| Formula | Symmetry | Functional | Result |
|---|---|---|---|
| Fe2VTe3 | No. 11 | r2SCAN+rVV10 | occupation n_3d per Fe atom 6.6; mean energy of the filled iron 3d states measured from the Fermi level -3.26 eV; occupation n_3d per V atom 3.9; mean energy of the filled vanadium 3d states measured from the Fermi level -1.88 eV; occupation n_5s per Te atom 1.8; mean energy of the filled tellurium 5s states measured from the Fermi level -11.73 eV |
| C12H9NO3S2 | No. 2 | r2SCAN+rVV10 | occupation n_2p per N atom 3.5; occupied N 2p band centre relative to the VBM -4.10 eV; occupation n_3p per S atom 3.7; occupied S 3p band centre relative to the VBM -4.08 eV |
| Cu3Au2Zn6 | No. 44 | DFT (r2SCAN) | occupation n_3d per Cu atom 9.8; mean energy of the filled copper 3d states measured from the Fermi level -3.12 eV; occupation n_5d per Au atom 9.8; mean energy of the filled gold 5d states measured from the Fermi level -5.12 eV; occupation n_3d per Zn atom 10; mean energy of the filled zinc 3d states measured from the Fermi level -7.80 eV |
| Mg2RhIr | No. 225 | DFT (r2SCAN) | occupation n_4d per Rh atom 8.8; mean energy of the filled rhodium 4d states measured from the Fermi level -1.75 eV; occupation n_5d per Ir atom 8.6; mean energy of the filled iridium 5d states measured from the Fermi level -1.85 eV |
| Nb4W5 | No. 139 | DFT (r2SCAN) | occupation n_4d per Nb atom 4.3; mean energy of the filled niobium 4d states measured from the Fermi level -2.02 eV; occupation n_5d per W atom 4.9; mean energy of the filled tungsten 5d states measured from the Fermi level -2.38 eV |
| Na3Sr3GaP4 | No. 186 | r2SCAN+rVV10 | occupation n_4s per Ga atom 1.0; occupied Ga 4s band centre relative to the VBM -7.19 eV; occupation n_4p per Ga atom 2.1; occupation n_3p per P atom 4.6; occupied P 3p band centre relative to the VBM -1.44 eV |
| Sc2Ni2Ga3 | No. 12 | DFT (r2SCAN) | occupation n_4p per Ga atom 2.5; mean energy of the filled gallium 4p states measured from the Fermi level -3.36 eV |
| Mn2PtS6 | No. 12 | r2SCAN+rVV10 | occupation n_3d per Mn atom 5.2; occupied Mn 3d band centre relative to the VBM -3.47 eV; occupation n_5d per Pt atom 8.2; occupied Pt 5d band centre relative to the VBM -4.19 eV; occupation n_3p per S atom 4.5; occupied S 3p band centre relative to the VBM -3.15 eV |
| Ni2Pt4Cu5 | No. 10 | DFT (r2SCAN) | occupation n_3d per Ni atom 8.7; mean energy of the filled nickel 3d states measured from the Fermi level -2.16 eV; occupation n_5d per Pt atom 9.1; mean energy of the filled platinum 5d states measured from the Fermi level -3.35 eV; occupation n_3d per Cu atom 9.8; mean energy of the filled copper 3d states measured from the Fermi level -2.54 eV |
| C10H10B2N4 | No. 11 | r2SCAN+rVV10 | occupation n_2p per C atom 2.8; occupied C 2p band centre relative to the VBM -4.41 eV; occupation n_1s per H atom 0.8; occupied H 1s band centre relative to the VBM -5.19 eV; occupation n_2p per B atom 2.1; occupied B 2p band centre relative to the VBM -3.34 eV |
| Mn3GaC | Pm-3m | DFT (r2SCAN) | occupation n_2p per C atom 3.6; mean energy of the filled carbon 2p states measured from the Fermi level -4.86 eV |
| C18H12MnNO7 | No. 2 | r2SCAN+rVV10 | occupation n_2p per N atom 3.6; occupied N 2p band centre relative to the VBM -5.23 eV; occupation n_1s per H atom 0.7; occupied H 1s band centre relative to the VBM -5.98 eV; occupation n_3d per Mn atom 5.9; occupied Mn 3d band centre relative to the VBM -1.85 eV |